Computed values

- CuCo4S8 [F-43m]: DFT (r2SCAN) PDOS(EF) of copper 3d orbitals per eV per atom of Cu 0.52, PDOS(EF) of cobalt 3d orbitals per eV per atom of Co 0.78, PDOS(EF) of sulfur 3p orbitals per eV per atom of S 0.59
- KAgPuTeSe2 [P21/m]: r²SCAN+rVV10 mean energy of the filled selenium 4p states measured from the Fermi level -2.31 eV
- orthorhombic Ba(H2PO4)2: DFT (r2SCAN) electron band mass 0.51 m0
- Ag2CdPdCl6 [P1]: r²SCAN+rVV10 shifted to the HSE06 gap calculated absorption edge offset above Eg 0.20 eV, energy at which direct absorption first reaches 10 per micrometre 2.64 eV, optical absorption coefficient for vertical transitions at a wavelength of 589 nm 0.00 per μm, photovoltaic efficiency limit of a 0.5 μm film from direct optical transitions 11.5 %
- La3OS2 [P-3m1]: DFT (r2SCAN) interband imaginary permittivity ε″ at 3 eV 2.7, interband imaginary permittivity ε″ at 5 eV 2.4
- KMnP [P4/nmm]: DFT (r2SCAN) average QTAIM atomic volume of K 22.2 Å³, average QTAIM atomic volume of Mn 13.6 Å³, average QTAIM atomic volume of P 32.5 Å³
- AgNiRuF6 [P-31c]: r²SCAN+U dE_g/dP -27.5 meV/GPa, calculated V(dE_g/dV) 1.44 eV, calculated change in the smallest direct energy gap per unit volumetric strain 1.44 eV, d ln μ/d ln V of the magnetic moment μ 0.02, K 52.5 GPa
- Y7Rh2Te2 [Imm2]: DFT (r2SCAN) formation energy -0.96 eV/atom